Calculated properties

| crystal | symmetry | method | result | measured |
|---|---|---|---|---|
| ScTi3N5 | P-1 | r2SCAN | mass per unit volume 4.18 g/cm3; energy relative to competing phases 75 meV per atom; energy of cohesion 6.41 eV per atom | - |
| orthorhombic WO2 | No. 62 | r2SCAN | mass per unit volume 10.95 g/cm3; energy relative to competing phases 220 meV per atom; energy of cohesion 6.42 eV per atom; density of states at the Fermi level 0.22 per eV per atom | WO2 (P21/c): density 10.8 g/cm³; WO2 (monoclinic, P21/c): cohesive energy 6.6854 eV per atom (0 K) |
| SbICl6 | C2/m | optB86b-vdW | mass per unit volume 3.06 g/cm3; energy relative to competing phases 57 meV per atom | - |
| orthorhombic In3N | No. 36 | r2SCAN | mass per unit volume 6.83 g/cm3; energy relative to competing phases 207 meV per atom; energy of cohesion 2.84 eV per atom; density of states at the Fermi level 0.25 per eV per atom | - |
| ScZn2Ge3 | P3m1 | r2SCAN | mass per unit volume 5.66 g/cm3; energy relative to competing phases 38 meV per atom; energy of cohesion 3.38 eV per atom; density of states at the Fermi level 0.14 per eV per atom | - |
| trigonal HfLaAsO6 | No. 149 | r2SCAN+rVV10 | mass per unit volume 6.76 g/cm3; energy relative to competing phases 164 meV per atom; energy of cohesion 6.35 eV per atom | - |
| Fe4N3 | P-43m | r2SCAN | mass per unit volume 5.81 g/cm3; energy of cohesion 4.65 eV per atom; density of states at the Fermi level 0.835 per eV per atom | - |
| trigonal ScZn3AgSe5 | No. 156 | r2SCAN+rVV10 | mass per unit volume 5.56 g/cm3; energy relative to competing phases 28 meV per atom; energy of cohesion 3.58 eV per atom | - |
| hexagonal Ga2CoSe3 | No. 194 | r2SCAN+rVV10 | mass per unit volume 5.64 g/cm3; energy relative to competing phases 166 meV per atom; energy of cohesion 3.61 eV per atom; density of states at the Fermi level 0.16 per eV per atom | - |
| cubic AlIrMn2 | No. 216 | r2SCAN | mass per unit volume 9.87 g/cm3; energy relative to competing phases 18 meV per atom; energy of cohesion 4.83 eV per atom; density of states at the Fermi level 0.57 per eV per atom | - |
| rhombohedral Mg3B2Te6 | No. 167 | r2SCAN | mass per unit volume 3.71 g/cm3; energy relative to competing phases 348 meV per atom; energy of cohesion 3.07 eV per atom | - |
| SrMo2O6 | Pnma | r2SCAN | mass per unit volume 5.36 g/cm3; energy relative to competing phases 84 meV per atom; energy of cohesion 5.81 eV per atom; density of states at the Fermi level 0.19 per eV per atom | - |